crystal	space group	system	method	result
trigonal F6 Li2 Pb1	#162	-	hybrid DFT (HSE06)	computed minimum vertical band gap 5.644 eV; shear modulus (VRH average) 34.08 GPa; E<sub>VRH</sub> 85.44 GPa; stiffness matrix element C11 94.75 GPa; stiffness matrix element C12 30.37 GPa; stiffness matrix element C13 41.49 GPa
monoclinic Ga2 In1 N4 Sc1	#12	same cell size and shape as ScInAl<sub>2</sub>N<sub>4</sub>	DFT (r2SCAN)	computed minimum vertical band gap 2.519 eV